A neutral Zr vacancy defect (Vac_Zr) in MgZrCo in Cmcm (36-atom supercell, referenced to the pure elements) was studied in HSE06 (remark: doubtful: it includes the strain energy of another functional's geometry), where its ΔE_f equals 0.21 eV.

A Ta substitutional on Se (Ta_Se) in beta-InSe (on 1 of 16 sublattice sites) was studied in B1WC, where its total magnetic moment per cell equals 0.999 μ_B and its maximum local spin moment equals 0.371 μ_B.